{"compound": "SiMe3(NMe2) adsorbed on a free monolayer of WS2", "system": "coverage 0.72 per nm², intact", "method": "HSE06-D3//r2SCAN+rVV10", "remark": "not checked against measurements", "Ead (negative values indicate attraction to the surface) [eV]": -0.80}
{"compound": "amorphous InGaZnO4", "system": "Ga atom (bonded to 4 O; 3.28 Å from the defect) at interstitial H (charge -1; as a hydroxyl; nearest metals Zn at 2.3 Å, Zn at 2.5 Å, Zn at 2.6 Å, In at 2.7 Å and Ga at 3.3 Å)", "method": "r2SCAN", "remark": "such values missed their lab check; a learned potential made the glass; it may ionize in a larger cell; metals trap two of the electrons, and in HSE06 such forms are almost never as stable as charge +1", "NQCC C_Q for Ga-71 [MHz]": -17.2, "quadrupole asymmetry parameter η": 0.84}
{"compound": "clean α-Al₂O₃(0001) surface", "system": "surface O atom (bonded to 3 Al, and to Ga of the adsorbate; level with the adsorbate-free surface's top heavy atom; one of 3 alike) beside reacted GaMe3 (split into CH3Ga (on O) and 2 × CH3 (on Al)), coverage 0.73 per nm²", "method": "HSE06 ΔSCF on r2SCAN+rVV10 geometries", "remark": "its lab check passed, but had no case like this; other products may be lower", "O 1s BE (vs. E_vac of the adsorbate-free surface, one-point calibration to experiment) [eV]": 535.89, "ΔBE(O 1s) vs. the substrate peak [eV]": 0.66}
{"compound": "hydroxylated α-cristobalite SiO₂(101) with 4.9 single silanols per nm²", "system": "reaction O-Sn(NMe2)3* + NH3 → O-Sn(NH2)(NMe2)2* + HNMe2 (co-reactant's ligand exchange; following O-H* + Sn(NMe2)4 → O-Sn(NMe2)3* + HNMe2; the grafted Sn is bonded to one O of the surface), 1.63 nm² cell", "method": "ωB97M-V//r2SCAN+rVV10", "remark": "not checked against measurements", "adsorption energy of the reactant before it reacts (negative values mean binding) [eV]": -0.68, "E(separated products) − E(separated reactants) [eV]": 0.01, "reaction energy ΔE, separated reactants → separated products, at the most favorable site found [eV]": -0.08, "product-complex energy relative to the separated reactants (products adsorbed, not yet desorbed) [eV]": -0.85, "desorption energy of the gas-phase product [eV]": 0.87}
{"compound": "adsorbate-free Ru (0001) facet", "system": "C atom (bonded to H and 2 C, and to Ru of the surface; C-C 1.44 Å, C-surface Ru 2.17 Å; one of 2 alike) of intact adsorbed PhSH, coverage 0.99 per nm²", "method": "PBEsol ΔSCF on r2SCAN+rVV10 geometries", "remark": "not checked against measurements; at best metastable, as a reacted form is lower", "core-level C 1s binding-energy shift (relative to C bonded to H and 2 C in gaseous PhSH, 1.39 and 1.39 Å from its heavy neighbours, after adding the adsorbate-free surface's work function) [eV]": -0.88}
{"compound": "the Σ29 (423)[11-2] symmetric tilt grain boundary in fcc Ir", "method": "r2SCAN", "remark": "not checked against measurements", "work of separation [J m⁻²]": 4.34}
{"compound": "Si₃N₄", "system": "primary knock-on nitrogen atom, β-Si3N4 structure, on a threefold axis, bonded to 3 Si, 182-atom cell at 0 K, kicked along [0.03 -0.27 0.24 1], 41° from pointing at a bonded neighbour, on a line that passes 0.9 Å from the N atom 2.7 Å ahead, one trajectory after a recoil of 17.2 eV", "method": "PBEsol on r2SCAN geometries", "remark": "not checked against measurements", "E_stored (relaxed defect configuration) [eV]": 7.73}
{"compound": "clean Cu(111) surface after uptake of 6.1 F atoms/nm²", "system": "removal of one surface atom as Cu(g), 0.66 nm² cell", "method": "rev-vdW-DF2//r2SCAN+rVV10", "remark": "not checked against measurements; an upper bound", "minimum removal energy over the sites sampled, any ligands coming from the surface [eV]": 3.92}
{"compound": "monoclinic HfO2", "space_group": "P21/c", "system": "Al on Hf's site next to a vacancy of O, charge +1, on the O site with 3 Hf at 2.04 to 2.14 Å", "method": "r2SCAN", "remark": "such values missed their lab check", "O 1s binding energy shift relative to defect-free bulk in the initial-state approximation (single atom 1.8 Å from the defect centre) [eV]": 0.24, "O 1s binding energy shift relative to defect-free bulk in the initial-state approximation (single atom 2.0 Å from the defect centre) [eV]": 0.03, "O 1s binding energy shift relative to defect-free bulk in the initial-state approximation (single atom 2.2 Å from the defect centre) [eV]": 0.08, "O 1s binding energy shift relative to defect-free bulk in the initial-state approximation (single atom 2.4 Å from the defect centre) [eV]": -0.18, "O 1s binding energy shift relative to defect-free bulk in the initial-state approximation (single atom 2.5 Å from the defect centre) [eV]": -0.01, "O 1s binding energy shift relative to defect-free bulk in the initial-state approximation (single atom 3.1 Å from the defect centre) [eV]": 0.22}
{"compound": "an N vacancy near the interface of SiO2 on Si3N4", "system": "0.3 Å into the amorphous Si3N4 from interface 2, at a site bonded to 3 Si, Fermi level at the VBM of amorphous Si3N4, against N2 molecules", "method": "HSE06", "remark": "one site in one model; not checked against measurements", "ΔHf (q = +1) [eV]": 0.70, "ΔHf (q = 0) [eV]": 4.02, "ΔHf (q = -1) [eV]": 6.08}
{"compound": "c-Si", "system": "C on a lattice site paired with an interstitial N atom, charge -1, Cs symmetry, local vibrational mode: the highest of 5, an asymmetric Si-N-Si stretch", "method": "RPBE at r2SCAN's lattice", "harmonic frequency calculated in the 64-atom host supercell with one k-point [cm^-1]": 1211}
{"compound": "the gas-phase dissociation CFClBr2⁺ (rearranged) → CFBr2⁺ + Cl", "method": "ωB97M-V//ωB97X-D3(BJ)", "remark": "not checked against measurements", "fragmentation energy at 0 K [eV]": 0.81}
{"compound": "free pair of neutral silicon and cadmium atoms", "system": "lowest electronic state found, classical scattering by the repulsive part of the potential, by centre-of-mass energy", "method": "scalar-relativistic MP2", "remark": "not checked against measurements", "transport cross-section σtr at E = 100 eV [Å²]": 3.76, "transport cross-section σtr at E = 300 eV [Å²]": 2.33, "transport cross-section σtr at E = 1000 eV [Å²]": 1.18, "transport cross-section σtr at E = 3000 eV [Å²]": 0.567}
{"compound": "free pair of neutral cobalt and xenon atoms", "system": "lowest electronic state found, classical scattering by the repulsive part of the potential, by centre-of-mass energy", "method": "scalar-relativistic LDA", "remark": "not checked against measurements", "transport cross-section σtr at E = 100 eV [Å²]": 4.32, "transport cross-section σtr at E = 300 eV [Å²]": 2.76, "transport cross-section σtr at E = 1000 eV [Å²]": 1.53, "transport cross-section σtr at E = 3000 eV [Å²]": 0.808}
{"compound": "cubic InP", "space_group": "No. 216", "system": "in tension along [210], other stresses relaxed", "method": "r2SCAN", "minimum eigenvalue of the acoustic tensor at 22.5% tensile strain [GPa]": 3.1}
{"compound": "wurtzite-structure AlN with 16.7% of its cation sites occupied by B", "system": "(0001) film at +3% biaxial strain, one quasi-random Al40B8N48 cell, uniform polarization reversal through the layered hexagonal structure", "method": "HSE06 on r2SCAN+rVV10 geometries", "theoretical Eg (at the transition state) [eV]": 4.35}
{"compound": "diamond-cubic Ge", "space_group": "No. 227", "system": "Nb on a lattice site", "method": "DD-RSH-CAM", "remark": "an unsure finite-size correction; spin-orbit coupling matters here, and is left out; less sure for a partly filled d or f shell; a charge may not be stable; this method missed its lab check", "(+/0) level relative to the valence band maximum [eV]": 0.08, "(+/0) level's depth below the conduction band minimum [eV]": 0.63, "(0/-) level relative to the valence band maximum [eV]": 0.37, "(0/-) level's depth below the conduction band minimum [eV]": 0.34, "(-/2-) level relative to the valence band maximum [eV]": 0.58, "(-/2-) level's depth below the conduction band minimum [eV]": 0.13}
{"compound": "pristine m-WO₃(001)", "system": "ordered monolayer of the phosphonic acid C4H11O3P (R-PO(OH)2 → RPO3H* + H*, R = butyl, H* on a surface anion), 3.69 molecules per nm², 2 per cell", "method": "optB88-vdW on rev-vdW-DF2 geometries", "remark": "this kind of calculation missed its lab check; such changes were mostly too negative; protons moved, so the layer isn't quite the equation's product", "work function change upon coating (vacuum level shift, no band bending) [eV]": -1.87}
{"compound": "individual Ni atom on an uncovered TiN(100) substrate", "system": "unreacted with the surface", "method": "RPBE", "remark": "the same calculation in r2SCAN+rVV10 missed its lab check", "adatom adsorption energy vs. free atom, sign chosen so that positive means bound [eV]": 2.19}
{"compound": "interstitial H near the interface of amorphous Al2O3 on amorphous InGa3Zn2O8", "system": "4.0 Å into the amorphous InGa3Zn2O8 from interface 1, bonded to 1 O at charge +1, bonded to 1 Ga + 1 Zn at charge -1", "method": "HSE06", "remark": "one site in one model; one charge is only metastable; the glass itself may hold the carrier; includes a wider rearrangement of the stack; this method missed its lab check", "Et − Ev (+1/-1), a-InGa₃Zn₂O₈ [eV]": 3.50, "depth of the (+1/-1) defect level below the conduction band edge of amorphous InGa₃Zn₂O₈ [eV]": -0.64, "Et − Ev (+1/-1), a-Al₂O₃ [eV]": 3.26, "depth of the (+1/-1) defect level below the conduction band edge of amorphous Al₂O₃ [eV]": 2.18}